monoclinic ZrO2, complex of a nitrogen dopant on an oxygen site and a strontium dopant on a zirconium site (N_O–Sr_Zr), charge +2, spin 1/2, on the O site with 3 Zr at a mean 2.09 Å, about C1 symmetry, nucleus: Zr with 7 O at 2.01 to 2.32 Å and 1 N at 2.63 Å, 2.63 Å from the atom with the most spin / HSE06 (remark: the isotropic part lacks core polarization) / axial hyperfine parameter b of ⁹¹Zr (defined by A∥ = a + 2b) -1.04 MHz
ordered Hf0.5Zr0.5O2 (Pc), complex of a nitrogen dopant on an oxygen site and an yttrium dopant on a hafnium site (N_O–Y_Hf), polar orthorhombic phase, Hf and Zr in alternate (001) planes, charge +3, spin 1/2, on the O site with 2 Hf and 1 Zr at a mean 2.11 Å, about C1 symmetry, nucleus: Zr with 6 O at 1.99 to 2.24 Å and 1 N at 2.26 Å, 2.26 Å from the atom with the most spin / PBEsol on HSE06 geometries (remark: the isotropic part lacks core polarization) / axial hyperfine parameter b of ⁹¹Zr (defined by A∥ = a + 2b) -5.80 MHz